Q: What does r²SCAN+D3(BJ) give for 3R-MoS2 (remark: doubtful)?
A: The mean electron effective mass is 0.66 m_e.
When MoS2 (P63/mmc) is measured, the electron mass is 0.85 m_e (approximate, electron-doped surface layer, density of order 1e13 cm-2, ARPES).

Task: estimate the TASK result for LiBa2O2F (R-3m, no. 166).
Answer: mean electron effective mass 0.67 m_e

Task: estimate the LAK result for ZrIn2MgN4 (Pmm2, no. 25).
Answer: mean electron effective mass 0.17 m_e

Task: estimate the r²SCAN result for AuCs3Ge4 (Pmmn, no. 59) (-0.5% [010] uniaxial strain).
Answer: mean electron effective mass 0.69 m_e

Task: estimate the HSEsol result for C12H8N2O4 (P-1) (at 2 GPa).
Answer: mean electron effective mass 0.86 m_e

Task: estimate the rev-vdW-DF2 result for PtHf3S8 (P-3m1, no. 164).
Answer: mean electron effective mass 0.56 m_e

Q: What does r²SCAN give for Cu2CaSrF8 (I422, no. 97)?
A: The mean electron effective mass is 3.10 m_e.

Q: What does GGA-PBEsol give for SrGeH6 (R-3m) (remark: doubtful: the gap is so narrow that the bands may be inverted)?
A: The mean electron effective mass is 0.26 m_e.

Task: estimate the LMBJ result for LuYSi2O7 (C2, no. 5).
Answer: mean electron effective mass 2.12 m_e

Q: What does GGA-PBEsol give for Al2Ge2O7 (C2/c, no. 15)?
A: The mean electron effective mass is 0.38 m_e.

Task: estimate the r²SCAN+D3(BJ) result for C10H9IN2O (P-1, no. 2).
Answer: mean electron effective mass 2.59 m_e

Q: What does r²SCAN give for Zn3SeTe2 (C222, no. 21) (+0.75% (001) biaxial strain)?
A: The mean electron effective mass is 0.08 m_e.